Simulation summary

| Compound | Symmetry | Case | Theory | Remark | Result |
|---|---|---|---|---|---|
| Cr6FeCoB4 | Amm2 | biaxially strained by +0.8% in the (001) plane | N12 | - | near-Fermi-level density of states (DOS, window half-width ≈ 0.4 eV) 0.824 states/eV per atom |
| Ba3MoN3 | Cmcm | - | WC | - | near-Fermi-level density of states (DOS, window half-width ≈ 0.4 eV) 0.395 states/eV per atom |
| TiTa2NiAl8 | Fmmm | Fmmm configuration, 80% heteroatomic pairs | GAM | - | near-Fermi-level density of states (DOS, window half-width ≈ 0.4 eV) 0.504 states/eV per atom |
| Ge5Si10C | P3m1 | (0001) plane strained biaxially by +2%, remaining dimensions unchanged | rMS-RPBEl | - | near-Fermi-level density of states (DOS, window half-width ≈ 0.4 eV) 0.055 states/eV per atom |
| Fe2AgGa3 | P4/mmm | nonmagnetic calculation | PBEsol+SOC | - | near-Fermi-level density of states (DOS, window half-width ≈ 0.4 eV) 0.950 states/eV per atom; E − E_FM (reference started ferromagnetic) 8.96 meV per Fe atom |
| Y6CdIn5 | Cmmm | - | r2SCAN | - | near-Fermi-level density of states (DOS, window half-width ≈ 0.4 eV) 0.527 states/eV per atom |
| LaMnPtGe2 | I-4m2 | - | HSE06 | - | near-Fermi-level density of states (DOS, window half-width ≈ 0.4 eV) 0.265 states/eV per atom; largest atomic spin magnetic moment 4.154 μB |
| SrCu2S4 | I41/a | - | r2SCAN | - | near-Fermi-level density of states (DOS, window half-width ≈ 0.4 eV) 0.296 states/eV per atom |
| Bi4S3 | R-3m | - | r2SCAN-L | - | near-Fermi-level density of states (DOS, window half-width ≈ 0.4 eV) 0.150 states/eV per atom |
| Mg2TeS5 | C2/c | - | mTASK | - | near-Fermi-level density of states (DOS, window half-width ≈ 0.4 eV) 0.109 states/eV per atom |
| Ba3Sr2CaPd3Ag3 | C2 | +2% biaxial strain in the (100) plane | rev-vdW-DF2 | - | near-Fermi-level density of states (DOS, window half-width ≈ 0.4 eV) 0.511 states/eV per atom |
| TaAg3Al2 | P63/mmc | - | r2SCAN+rVV10+SOC | - | near-Fermi-level density of states (DOS, window half-width ≈ 0.4 eV) 0.430 states/eV per atom |
| TaW3Se8 | P-6m2 | -1% uniaxial deformation along [11-20] | HSE06+D3(BJ) | - | near-Fermi-level density of states (DOS, window half-width ≈ 0.4 eV) 0.150 states/eV per atom |
| Hf3SnSe7Te | P3m1 | biaxially strained by +0.8% in the (0001) plane | HSE06 | doubtful: the average over energy may be far from the value at the Fermi level itself, and can even change the other way | near-Fermi-level density of states (DOS, window half-width ≈ 0.4 eV) 0.091 states/eV per atom |
| NaCuCoTeSe | P3m1 | on the lattice of NaCuMnTeSe | r2SCAN | - | near-Fermi-level density of states (DOS, window half-width ≈ 0.4 eV) 0.351 states/eV per atom; spin polarization around the Fermi energy -40.23 %; largest atomic spin magnetic moment 2.330 μB |
| σ-Ta2Al | P42/mnm | biaxially strained by -2.4% in the (001) plane | r2SCAN | - | near-Fermi-level density of states (DOS, window half-width ≈ 0.4 eV) 0.549 states/eV per atom; energy relative to the unstrained structure 24.25 meV per atom; average in-plane normal stress (+ tensile, − compressive) -9.984 GPa |
| LiPdAu3C6N6 | P312 | - | vdW-DF3-opt2 | doubtful: the average over energy may be far from the value at the Fermi level itself, and can even change the other way | near-Fermi-level density of states (DOS, window half-width ≈ 0.4 eV) 0.337 states/eV per atom |
| In4CuO7 | C2/m | at 16 GPa | HSE06 | - | near-Fermi-level density of states (DOS, window half-width ≈ 0.4 eV) 0.044 states/eV per atom |
| CrTa4NbB6 | P2/m | - | r2SCAN | - | near-Fermi-level density of states (DOS, window half-width ≈ 0.4 eV) 0.278 states/eV per atom; modulus of rigidity (Hill average) 167.3 GPa; isotropic Young's modulus in the Voigt–Reuss–Hill (VRH) scheme 412.1 GPa; VRH Poisson's ratio 0.232; longitudinal acoustic velocity (polycrystalline average) 6.548 km s⁻¹; transverse acoustic velocity v_T in polycrystalline form 3.871 km s⁻¹ |
| V2CrIr9 | P4/mmm | - | TASK | - | near-Fermi-level density of states (DOS, window half-width ≈ 0.4 eV) 0.667 states/eV per atom; spin polarization around the Fermi energy 31.23 %; largest atomic spin magnetic moment 3.109 μB |
| Ti5Cu6Al | Immm | - | r2SCAN | - | near-Fermi-level density of states (DOS, window half-width ≈ 0.4 eV) 0.667 states/eV per atom; spin polarization around the Fermi energy 17.43 %; largest atomic spin magnetic moment 0.965 μB |
| HfNb3Co8Ru4 | Pm-3m | - | PBEsol | - | near-Fermi-level density of states (DOS, window half-width ≈ 0.4 eV) 1.471 states/eV per atom; spin polarization around the Fermi energy -48.22 %; largest atomic spin magnetic moment 1.261 μB |
| HfTiAsSb | P3m1 | P3m1 configuration, 38% heteroatomic pairs | r2SCAN+rVV10 | - | near-Fermi-level density of states (DOS, window half-width ≈ 0.4 eV) 0.471 states/eV per atom |
| V3MoC4 | P4/mmm | - | PBEsol | - | near-Fermi-level density of states (DOS, window half-width ≈ 0.4 eV) 0.554 states/eV per atom |